We ran DFT (LDA) on tetragonal Pb₄GeTe₅ [I4] (remark: doubtful: it includes the strain energy of another functional's geometry) and found that its formation enthalpy is -0.3 eV per atom. When SnGeSe2 [P21/m] is calculated with rVV10, the formation enthalpy is -0.4 eV per atom.